{"formula": "V2Ir3Al(110) slab", "sg": "P4/mmm", "case": "7.9 Å thick layer", "xc": "r2SCAN", "vacuum work function [eV]": 4.9}
{"formula": "ordered Zr0.625Ti0.375N", "sg": "P4/mmm", "case": "niobium atom occupying a zirconium lattice site (NbZr) (site 3 of 3), doped with 5% niobium", "xc": "PBEsol", "electronic DOS in a window of about ±0.4 eV centered on the Fermi energy [states/eV per atom]": 0.384}
{"formula": "Ag3Ga2", "case": "thin (0001)-oriented layer, ~11 Å thick, outermost Ga replaced by Al", "xc": "PBEsol", "remark": "doubtful: the cells may differ in a second way, such as a distortion that only some of them made, so their differences needn't come from the stated change", "mean nearest-neighbour (NN) spacing [angstrom]": 2.655, "geometric thickness (center to center of the outermost atoms) [angstrom]": 8.556, "shortest interatomic distance between a substituted site and the remainder of the film [angstrom]": 2.648}
{"formula": "ordered SrTe2.5Se0.5", "sg": "Cmm2", "xc": "r²SCAN+rVV10", "formation energy [eV/atom]": -0.9}
{"formula": "Sc2Pt4AlSi(010) slab", "sg": "Amm2", "case": "5.3 Å thick layer", "xc": "HSE06", "remark": "doubtful: it includes the strain energy of another functional's geometry", "surface formation energy [J/m^2]": 1.9}
{"formula": "Ni3AgSn3(010) slab", "sg": "Cm", "case": "8.2 Å thick layer", "xc": "HSE06", "vacuum work function [eV]": 4.4}
{"formula": "Mo3Ni", "sg": "Pm-3n", "case": "tantalum atom occupying a molybdenum lattice site (TaMo), on 1 of 24 sublattice sites", "xc": "r²SCAN+SOC", "electronic DOS in a window of about ±0.4 eV centered on the Fermi energy [states/eV per atom]": 1.064}
{"formula": "Fe3Co2PtNi6", "sg": "P3m1", "xc": "MACE-MPA-0 (machine-learned potential)", "formation energy [eV/atom]": 0.0}
{"formula": "Ti2Cu3Si(10-10) slab", "sg": "P6_3/mmc", "case": "4.2 Å thick layer", "xc": "PBEsol", "net magnetic moment μ [Bohr magnetons per atom]": 0.5}
{"formula": "Lu6Al2N", "sg": "Fm-3m", "xc": "r2SCAN", "electronic DOS in a window of about ±0.4 eV centered on the Fermi energy [states/eV per atom]": 0.717, "shear modulus (VRH average) [GPa]": 50.52, "Young's modulus E in the Hill approximation [GPa]": 123.5, "single-crystal elastic constant C11 [GPa]": 125.7, "single-crystal elastic constant C12 [GPa]": 48.36, "single-crystal elastic constant C44 [GPa]": 60.41}
{"formula": "Rb2AlInBi2H2", "sg": "Pm", "xc": "r2SCAN", "ΔH_mix relative to RbInBiH (P3m1) and RbAlBiH (P3m1) [meV/atom]": 1.906}
{"formula": "PdFeOTe", "sg": "P4/nmm", "case": "(101) surface, 3.5 Å film", "xc": "PBEsol", "remark": "doubtful: the cells may differ in a second way, such as a distortion that only some of them made, so their differences needn't come from the stated change", "vacuum work function [eV]": 4.8}
{"formula": "perite (PbBiO2Cl)", "case": "(110)-oriented surface, 20.4 Å thick layer", "xc": "HSEsol", "E_vac − E_CBM [eV]": 2.9}
{"formula": "Ta2RuNiSi2", "sg": "R3m", "case": "(11-20) surface, 8.1 Å film", "xc": "r²SCAN+rVV10", "remark": "doubtful: the gap is so narrow that the bands may be crossed or inverted", "theoretical minimum direct band gap [eV]": 0.099}
{"formula": "Mo2WPt6CuNi2", "sg": "Cmmm", "xc": "EAM (force field)", "average volume per atom [Å³/atom]": 14}
{"formula": "CoAgCu5(11-20) slab", "sg": "R3m", "case": "6.5 Å thick layer", "xc": "r2SCAN", "net magnetic moment μ [Bohr magnetons per atom]": 0.3}
{"formula": "SrCd6Zn4", "sg": "P-6m2", "xc": "r2SCAN", "electronic DOS in a window of about ±0.4 eV centered on the Fermi energy [states/eV per atom]": 0.278}
{"formula": "Ru3Pt4NiAl4", "sg": "Cm", "xc": "LDA", "electronic DOS in a window of about ±0.4 eV centered on the Fermi energy [states/eV per atom]": 0.741}
{"formula": "Mo3RuN4", "sg": "P-6m2", "case": "niobium atom occupying a molybdenum lattice site (NbMo) (site 1 of 4), doped with 16.7% niobium", "xc": "r2SCAN", "remark": "doubtful: a reported test of magnetic order or of stability may not show what is said of it", "electronic DOS in a window of about ±0.4 eV centered on the Fermi energy [states/eV per atom]": 0.496}
{"formula": "RhPt3Cu12", "sg": "P4/mmm", "xc": "HSE06", "B0 [GPa]": 162}
{"formula": "Ca3PtAl3Sn2", "sg": "P-62m", "xc": "r2SCAN", "formation energy [eV/atom]": -0.7}
{"formula": "MoPt2Ge3(110) slab", "sg": "Pmc2_1", "case": "10.1 Å thick layer", "xc": "WC", "vacuum work function [eV]": 4.8}
{"formula": "A15 trichromium silicide", "xc": "HSE06", "theoretical E_gap [eV]": 0.0, "measured": "band gap 0 eV (A15, metallic, no gap)"}
{"formula": "Ta4Mo2Zn3Ga", "sg": "Amm2", "xc": "SG4", "electronic DOS in a window of about ±0.4 eV centered on the Fermi energy [states/eV per atom]": 0.449}
{"formula": "Cu2HgGeSSe3", "sg": "Cm", "case": "zinc atom occupying a copper lattice site (ZnCu), on 1 of 8 sublattice sites", "xc": "r2SCAN", "theoretical occupied-unoccupied gap [eV]": 0.000}
{"formula": "ZrMoO5", "sg": "C2/c", "xc": "LDA", "remark": "doubtful: it includes the strain energy of another functional's geometry", "formation energy [eV/atom]": -2.7}
{"formula": "CaY6Se8", "sg": "Fm-3m", "xc": "HSE06", "isotropic Poisson ratio (VRH)": 0.249}
{"formula": "HfPdNi", "sg": "I4mm", "xc": "PET-OMat-S (machine-learned potential)", "lowest zone-centre optic mode frequency (negative when imaginary) [1/cm]": 130.1}
{"formula": "chromium pentafluoride", "sg": "C2/c", "xc": "r²SCAN-L", "largest local spin magnetic moment μ_spin [μ_B]": 0.965}
{"formula": "MgSc6Cu5", "sg": "Cmmm", "case": "neutral Sc-on-Cu antisite (site 3 of 3), 36-atom cell, from the pure elements", "xc": "r2SCAN", "E_form [eV]": 1.7}
{"formula": "TaCu5", "case": "(101) film, about 10 Å thick ({301} on the underlying tetragonal axes), with Pt for the outermost Cu", "xc": "HSE06", "vacuum work function [eV]": 5.0}
{"formula": "Ti3PtC2", "sg": "P6_3/mmc", "case": "neutral platinum vacancy (VPt), supercell size: 48 atoms", "xc": "rev-vdW-DF2", "electronic DOS in a window of about ±0.4 eV centered on the Fermi energy [states/eV per atom]": 0.583}